According to DD-PBE0 on HSE06 geometries, a Bi-for-In substitution in bixbyite diindium trioxide (charge +1, spin 1/2, on the In site with 6 O at a mean 2.19 Å, about C2 symmetry, nucleus: In with 6 O at 2.15 to 2.20 Å, 3.89 Å from the atom with the most spin, mean of 2 alike) has an e²Qq/h of ¹¹⁵In of 154 MHz and a Voronoi atomic spin population ρ of 0.001 electrons.

At the DD-PBE0 on HSE06 geometries level, a Li-for-Zn substitution complexed with an Al-for-Zn substitution in indium gallium zinc oxide [P2/m] (Ga and Zn ordered in rows, charge +1, spin 1/2, about C1 symmetry, nucleus: In with 6 O at 2.15 to 2.26 Å, 3.12 Å from the atom with the most spin) shows an e²Qq/h of ¹¹⁵In of 206 MHz and a Voronoi atomic spin population ρ of -0.003 electrons.